{"compound": "diamond cubic silicon", "space_group": "No. 227", "system": "pair made of interstitial H and Au on a lattice site (Hᵢ–Au(Si)), charge -2, atom: Si with 3 Si at 2.32 to 2.34 Å and 1 Au at 2.40 Å, 2.4 Å from the defect", "method": "PBEsol ΔSCF on r²SCAN geometries", "remark": "such values missed their lab check; one k-point can split like atoms by about 0.3 eV; the frozen core may make Si's shifts 10 to 20% too large", "core-level Si 2p binding-energy shift (relative to the perfect crystal) [eV]": -1.02}